formula  symmetry  functional  remark  result
Mg3HgS4  P3m1  PET-OMat-S (machine-learned potential)  -  elastic tensor component C44 17.66 GPa; Voigt-Reuss-Hill Poisson ratio ν_VRH 0.347; aggregate compressional wave velocity V_P 4.742 km/s; shear sound speed (polycrystalline) 2.297 km/s; Debye temperature Θ_D from the average sound velocity 266.3 K
hexagonal K5AgTe3  P-62m  SevenNet-l3i5 (machine-learned potential)  -  elastic tensor component C44 1.92 GPa; Voigt-Reuss-Hill Poisson ratio ν_VRH 0.291; aggregate compressional wave velocity V_P 2.069 km/s; shear sound speed (polycrystalline) 1.124 km/s; Debye temperature Θ_D from the average sound velocity 104.2 K
tetragonal SrTi3O6  P4/mmm  MACE-MPA-0 (machine-learned potential)  -  elastic tensor component C44 0.54 GPa; Voigt-Reuss-Hill Poisson ratio ν_VRH 0.429
tetragonal TaAl  P4/mmm  PBE  -  elastic tensor component C44 107.1 GPa
InAl2Bi3  I-4m2  PBEsol  doubtful  elastic tensor component C44 24.92 GPa; Voigt-Reuss-Hill Poisson ratio ν_VRH 0.304; aggregate compressional wave velocity V_P 3.158 km/s; shear sound speed (polycrystalline) 1.675 km/s; Debye temperature Θ_D from the average sound velocity 172.3 K
trigonal HfZrTiN3  P3m1  PET-MAD-S 1.6 (machine-learned potential)  -  elastic tensor component C44 177.6 GPa; Voigt-Reuss-Hill Poisson ratio ν_VRH 0.239; aggregate compressional wave velocity V_P 6.770 km/s; shear sound speed (polycrystalline) 3.967 km/s; Debye temperature Θ_D from the average sound velocity 586.3 K
trigonal Al2NP  P3m1  LDA  -  elastic tensor component C44 54.36 GPa
trigonal MnMoP2  P-3m1  PET-OMat-S (machine-learned potential)  -  elastic tensor component C44 204.8 GPa; Voigt-Reuss-Hill Poisson ratio ν_VRH 0.236; aggregate compressional wave velocity V_P 6.844 km/s; shear sound speed (polycrystalline) 4.023 km/s; Debye temperature Θ_D from the average sound velocity 556.7 K